DFT results

C16H11ClO (P1)
functional: r2SCAN+D3(BJ)
calculated band gap Eg: 2.38 eV

Hg₃ZnSTe₃ (R3m, no. 160), shear strain of +1.8% between the [112̄0] and [0001] directions
functional: evGW@r2SCAN
calculated band gap Eg: 0.37 eV